{"compound": "monoclinic Se", "space_group": "No. 12", "method": "PBE+D3(BJ)", "shortest distance from Se to another atom [Å]": 2.650}